First-principles data

SiH₃Cl* → SiH₂Cl* + H* on a CoSi(100) slab (Co/Si-terminated) with a preadsorbed EtCp coverage of 1.9 nm⁻², 1.56 nm² of surface per periodic cell | r²SCAN+rVV10//rev-vdW-DF2 (remark: not checked against measurements; it may split as it lands; the slab's lower magnetic state isn't used) | ΔE of reaction with adsorbates at infinite separation -0.14 eV
(2×1)-reconstructed Si₀.₅Ge₀.₅(100) surface with each dimer atom terminated by one hydrogen atom, etch step (*Si)Ge(OH)3 + H2O(g) + H2O(g) → *SiH + Ge(OH)4(g) + H2O(g) (H2O breaking the last Ge-Si back bond, with a second H2O as the proton's relay; once the site has reacted with 2 H2O), Ge site, reactant r(Ge-O) = 1.78, 1.79, 1.80 Å and r(Ge-Si) = 2.39 Å, rupture of the 2.39 Å bond, A_cell = 1.22 nm² | HSE06-D3(BJ)//r²SCAN+rVV10 (remark: not checked against measurements; may include the relief of strain in an etched pit; one random arrangement of the alloy) | energy of reaction for infinitely separated reactants and products 0.27 eV | energy of the adsorbed products relative to the separated reactants -0.68 eV | desorption energy E_des of both gas-phase products 0.95 eV
bare MgO(100), ligand transfer O* + SiF4 → O-SiF3* + F*, which hands F to a top Mg atom (originally bonded to 5 O), 1.41 nm² cell | HSE06-D3(BJ)//r²SCAN+rVV10 (remark: not checked against measurements; includes a rearrangement of the surface) | reaction energy from the separated reactants to the product 0.04 eV
hydroxylated wurtzite ZnO(0001) surface with a bridging OH density of 5.6 nm⁻², reaction O-H* + O-Zn(OH)* → (O)2Zn* + H2O (condensation; following O-H* + ZnMe2 → O-ZnMe* + CH4 and then O-ZnMe* + H2O → O-Zn(OH)* + CH4; the grafted Zn is bonded to one O and one OH of the surface), cell cross-section 1.08 nm² parallel to the surface | r²SCAN+rVV10 (remark: not checked against measurements; may be largely strain; the polar slab has an unscreened field) | net reaction energy to the desorbed, separated products 2.03 eV | ΔE_rxn (adsorbed products, before desorption) 1.16 eV | product desorption energy 0.87 eV
TiN (100) surface, no adsorbates, etch step *NH2 + *NH → *N + NH3(g) (NH3 forming from NH2 and a neighbouring NH; once the site has reacted with 3 HBr), simulation cell with a 1.16 nm² cross-section parallel to the surface | RPBE//r²SCAN+rVV10 (remark: not checked against measurements; other bonds change too; the initial surface may have a lower form; the reference surface relaxed to a lower form) | reaction energy (to separated products), optimal site found -0.65 eV
*SiF₃ → *SiF₂ + *F over Rh(100) | RPBE//rev-vdW-DF2 (remark: not checked against measurements) | ΔE of reaction with adsorbates at infinite separation 0.81 eV
reaction MoH(Cp)* → Mo(Cp)* + H* on Si-terminated Mo5Si3(110) | optB88-vdW//rev-vdW-DF2 (remark: this method puts whole depositions too far uphill) | ΔE of reaction with adsorbates at infinite separation -0.09 eV
reaction Al(N(CH₃)₂)2* + CuI* → Al(N(CH₃)₂)2I* + Cu* on Al/Cu-terminated η2-CuAl(001) (axes b < c < a) | r²SCAN+rVV10//rev-vdW-DF2 (remark: this method puts whole depositions too far uphill) | ΔE of reaction with adsorbates at infinite separation 0.58 eV
formation of SiI* and Cl* from adsorbed SiClI on (010)-oriented ScSi with Sc/Si surface termination (Miller indices for c < a < b) | RPBE//rev-vdW-DF2 (remark: not checked against measurements) | ΔE of reaction with adsorbates at infinite separation -1.52 eV
α-cristobalite SiO2(101) with 4.9 single silanols per nm², reaction O-InEt2* + NH3 → O-InEt(NH2)* + C2H6 (co-reactant's ligand exchange; following O-H* + InEt3 → O-InEt2* + C2H6; the grafted In is bonded to one O and one OH of the surface), 1.63 nm² cell | HSE06-D3(BJ)//r²SCAN+rVV10 (remark: not checked against measurements) | energy of reaction ΔEr (reactants and products both separated) -0.60 eV | energy of the separated products relative to the separated reactants for the best site identified -0.66 eV | ΔE (separated reactants → adsorbed products, before desorption) -0.86 eV | gaseous product desorption energy 0.27 eV
*MoO(CH₂CHCH₂) → *Mo(CH₂CHCH₂) + *O over Mo(111) | rev-vdW-DF2 (remark: this method puts whole depositions too far uphill) | ΔE of reaction with adsorbates at infinite separation 0.14 eV
CHC* dissociation to C2* + H* on O/Ru(101̄5) with 8.9 O atoms/nm², 1.35 nm² of surface per periodic cell | rev-vdW-DF2 (remark: not checked against measurements; the layer rearranges into a higher form than its reference, and a lower one may exist; the search may have missed a lower arrangement of the layer) | ΔE of reaction with adsorbates at infinite separation 0.70 eV
the reaction Mo(HN(CH3)2)(N(CH3)2)3(NH2)* → Mo(N(CH3)2)3(NH2)* + HN(CH3)2* on Mo/N-terminated β-Mo2N(001) | optB88-vdW//rev-vdW-DF2 (remark: this method puts whole depositions too far uphill) | ΔE of reaction with adsorbates at infinite separation -1.15 eV
SiBr₂Cl(ads) → SiBr₂(ads) + Cl(ads) on HfSi(210) (Si termination, b < c < a setting) | rev-vdW-DF2 (remark: not checked against measurements) | ΔE of reaction with adsorbates at infinite separation -0.39 eV
C₂H₆* → C₂H₅* + H* on Al/Cu-terminated θ-CuAl₂(101) | RPBE//rev-vdW-DF2 (remark: not checked against measurements) | ΔE of reaction with adsorbates at infinite separation 0.40 eV
CNH* → CN* + H* on Al/Ru-terminated RuAl(110) | RPBE//rev-vdW-DF2 (remark: not checked against measurements) | ΔE of reaction with adsorbates at infinite separation -0.07 eV
dissociation of SiBr₃Cl* into SiBr₂Cl* and Br* on Si-terminated hexagonal MoSi₂(101̄1) | rev-vdW-DF2 (remark: not checked against measurements; the surface itself rearranges) | ΔE of reaction with adsorbates at infinite separation -1.04 eV
2×2 Al-adatom reconstruction of clean AlN(0001), reaction SiH2Cl2(g) → SiH2Cl* + Cl* (dissociative adsorption; SiH2Cl goes to the Al rest atom and Cl to the Al adatom) at an adatom and the nearest rest atom (bare Al and bare Al), calculated in a cell of 1.00 square nanometers | r²SCAN+rVV10 (remark: not checked against measurements) | reaction energy from the separated reactants to the product, at the best site found -2.54 eV
Langmuir–Hinshelwood step Co(tmeda)Cl₂* + SiH₃* → Co(tmeda)Cl* + SiH₃Cl* on Co/Si-terminated CoSi₂(110), tmeda: tetramethylethylenediamine | RPBE//rev-vdW-DF2 (remark: this method puts whole depositions too far uphill) | ΔE of reaction with adsorbates at infinite separation -0.09 eV
NiSi(010) surface step SiHCH₂CHCH₂(ad) → SiCH₂CHCH₂(ad) + H(ad) (Ni/Si-terminated, cell edges b < a < c) | rev-vdW-DF2 (remark: not checked against measurements) | ΔE of reaction with adsorbates at infinite separation 0.00 eV
amorphous phase of LaAlO₃, reaction Al-O + HCl → Al-Cl + H-O of one molecule with one Al-O bond, at one typical 1.76 Å bond of the attacked AlO4 unit, leaving O shared by 2 Al and 1 La, its other bonds at 120° and 134° to this one | r²SCAN+rVV10 (remark: this method missed its lab check on reaction energies; a learned potential made the glass; other bonds change too; the search is unsure in glasses with a metal; the molecule falls apart with no barrier; the attacked bond doesn't fully break) | product-state energy with the free molecule plus empty glass as the zero of energy (negative = more stable) 0.75 eV
reaction between surface-bound ZnF and H that leaves Zn and HF adsorbed on the (111) plane of platinum | optB88-vdW//rev-vdW-DF2 (remark: this method puts whole depositions too far uphill) | ΔE of reaction with adsorbates at infinite separation 0.65 eV
the reaction AlHCl2* → AlHCl* + Cl* on Al-terminated NiAl(100) | RPBE//rev-vdW-DF2 (remark: this method puts whole depositions too far uphill) | ΔE of reaction with adsorbates at infinite separation -0.47 eV
reaction CH3OH* → CH3* + OH* on Ir(211) precovered with 1.6 hfac per nm², 1.82 nm² cell, hfac: hexafluoroacetylacetonate | r²SCAN+rVV10//rev-vdW-DF2 (remark: not checked against measurements) | ΔE of reaction with adsorbates at infinite separation -0.71 eV